First-principles data

crystal & space group & case & theory & remark & result \\
\hline
wurtzite GaN & P6$_{3}$mc & F–Mg complex ($\mathrm{F_{i}}$–$\mathrm{Mg_{Ga}}$), charge 0, atom: F with 1 N at 1.51 Å and 1 Mg at 1.86 Å, part of the defect & PBEsol ΔSCF on r2SCAN geometries & such values missed their lab check, which had only other elements & F 1s core-level binding energy shift relative to substitutional F on the N site in charge state +2 -0.60 eV \\
adsorbate-free Co(0001) & - & F atom (bonded to 3 Co of the surface) of adsorbed atomic F, adsorbed at an areal density of 1.19/nm² & RPBE ΔSCF on r2SCAN+rVV10 geometries & not checked against measurements & ΔBE(F 1s) vs. F bonded to H in HF(g) (adsorbate-free surface work function Φ added) -5.76 eV \\